With r²SCAN, we obtain for CaLaPdAg (space group F-43m) (remark: metallic, and in good metals electrons carry most of the heat) an electron thermal conductivity k_e at 300 K (WF law) of 27 W/m·K, a B/G of 2.90, a longitudinal speed of sound of 3.62 km/s, a shear sound velocity of 1.76 km/s, a mean sound velocity v_m of 1.98 km/s, a θ_D of 202 K and a minimal lattice thermal conductivity (k_min) of 0.47 W/m·K.

With r2SCAN+U, we obtain for trigonal NaCaCeCl6 (space group #163) a net magnetization of 0.1 μB/atom.

Calculations on monoclinic K3AlS3 (space group #12) with r2SCAN+rVV10 shifted to the HSE06 gap yield a direct-transition absorption onset at α = 1 × 10⁴ cm⁻¹ of 4.46 eV, a calculated E_onset − E_g of 0.43 eV, a direct-transition absorption onset at α = 10 × 10⁴ cm⁻¹ of 4.88 eV, a coefficient of direct absorption for 589 nm light of 0.00 per μm and a theoretical maximum power conversion efficiency of a 0.5 μm thick solar cell from direct absorption of 0.0 %.

With r²SCAN, we obtain for tetragonal ScHfIr2 (space group #123) a bulk modulus B of 186 GPa.